formula, functional, remark, q_Hirshfeld(Nb) in the product [e]
gas-phase oxidative addition NbHCp2 + SiH2Cl2 → NbH(SiH2Cl)Cp2Cl, ωB97X-D3(BJ), an atom bridges the metal and another atom in the product, 0.45